## Si2HCl5 (P2_1/c), at p = 1 GPa
rVV10 results
orientationally averaged effective hole mass (harmonic average): 2.339 m₀

## gamma-GaSe (R3m), +1% [11-20] uniaxial strain
rev-vdW-DF2 results
orientationally averaged effective hole mass (harmonic average): 0.172 m₀
ΔE vs. the undeformed cell: 0.565 meV/atom
uniaxial normal stress (compression negative): 0.789 GPa
experiment: GaSe (phase not stated): hole mass = 0.5 m_e (density-of-states, approximate value, p-type, Hall constant)

## RbPbRhF6 (F-43m)
DFT-PBEsol results
remark: doubtful
orientationally averaged effective hole mass (harmonic average): 5.175 m₀

## Cs3AsS4 (I-43m)
r2SCAN+D3(BJ)-ATM results
orientationally averaged effective hole mass (harmonic average): 2.605 m₀